Simulation summary

vanadium iron germanide V2FeGe (space group Ama2, No. 40), (0 1 1) face, top layer half a plane of Fe, then V2Ge and, on the other side, top layer half a plane of Fe, then VFeGe by r2SCAN → mean surface energy 2.12 J/m², mean tensile surface stress averaged over directions 1.8 N/m
calcium tungsten oxide Ca2W3O8 (space group Cm, No. 8), (2 2 -3) face, top layer Ca2WO4 (out of Ca2W3O8), then Ca2W3O8 and, on the other side, top layer W2O4 (out of Ca2W3O8), then Ca2W3O8 by r2SCAN+U → mean surface energy 1.52 J/m², filled surface states above valence top 0.40 eV, mean tensile surface stress averaged over directions -0.5 N/m